DFT results

Crystal; Symmetry; System; Method; Remark; Result
tetragonal NaLiAg2HfS4; P-42m; (001) biaxial strain, ε∥ = +2%, ε⊥ = 0; PBEsol; -; "lowest zone-center optical phonon frequency (negative if imaginary) 45.13 cm^-1; mean high-frequency relative permittivity 4.419; long-wavelength index of refraction (isotropic average) 2.102; ne − no -0.228"
trigonal GaB2P2Sb; P3m1; at 5 GPa; r2SCAN; -; "unit-cell edge length a 3.547 Å; c 8.797 Å; volumetric mass density 4.765 g cm⁻³; avg. NN distance rNN 2.092 Å; shortest Ga–X distance (X in the first shell) 2.244 Å; maximum distance from Ga to its first-shell neighbors 2.312 Å"
CoRh3Si8; Pm-3m; -; PBEsol; -; cell volume per atom 14 Å³/atom
tetragonal PtCoSi; P4/nmm; -; HSE06; without LO-TO splitting; highest optical phonon frequency at Γ 457 cm^-1
orthorhombic SnGe8Pb3; Pmm2; -; vdW-DF-cx; doubtful: it includes the strain energy of another functional's geometry; heat of formation 0.2 eV/atom
L12 TiPd3; -; biaxially strained by +0.75% in the (111) plane; PBEsol; doubtful: the average over energy may be far from the value at the Fermi level itself, and can even change the other way; DOS within ~0.2 eV of EF 0.573 states/eV per atom
trigonal Sr3Ti2ZrO9; P-3m1; biaxially strained by -1.2% in the (0001) plane; PET-OMAD-S+D3(BJ) (machine-learned potential); -; cell volume per atom 12 Å³/atom
rhombohedral B5P3AsSb; R3m; -; LDA; doubtful: the gap is so narrow that the bands may be inverted; electron band mass 0.32 m_0
rhombohedral AgCl3; R-3m; -; r2SCAN; doubtful: two programs disagree under PBEsol; lowest zone-center optical phonon frequency (negative if imaginary) -40.50 cm^-1
cubic TiAuGa; F-43m; -; r2SCAN; -; cell volume per atom 18 Å³/atom
orthorhombic Ti3MoCo2; Fmm2; -; r2SCAN; -; heat of formation -0.1 eV/atom
tetragonal ZrCrGe; I4/mmm; -; TASK; -; DOS within ~0.4 eV of EF 0.559 states/eV per atom
trigonal Ta3MoSi2C2; P3m1; in the Ta3MoGa2C2 lattice; r2SCAN; -; intrinsic resistivity at 300 K 52 μΩ-cm
tetragonal Zr3Au2Ga; P4/mmm; -; LDA; -; DOS within ~0.2 eV of EF 0.765 states/eV per atom
triclinic I8BrCl3; P1; -; PET-OMat-S+D3(BJ) (machine-learned potential); -; "GH 4.22 GPa; E_VRH 10.99 GPa; Γ-point frequency of the computational cell's topmost phonon branch 250.8 cm^-1; I2Br–I2Cl mixing energy (C2 endmembers as reference) 0.433 meV atom⁻¹; νH 0.301"
trigonal NaLiBe2As2; P-3m1; -; r²SCAN+rVV10; -; calculated band gap 1.7 eV